At the GW (G0W0@LDA) level, 1T-SnSe2 (P-3m1) shows a calculated band gap of 0.69 eV. In experiments on SnSe2 (P-3m1), the band gap is 1.0 eV (CdI2 type (C6), indirect). According to r2SCAN, TaNbVC2 (R3m) (+0.75% uniaxial strain along [0001]) has a calculated band gap of 0.00 eV.